[HSE06+D3] In4Ga2Se5S in P3m1, at 6 GPa: calculated band gap = 1.45 eV
[rMS-RPBEl] Cr3Si-type trimolybdenum silicide, -3% biaxial strain in the (001) plane (remark: doubtful): density of states within about 0.2 eV of the Fermi level = 0.471 states/eV per atom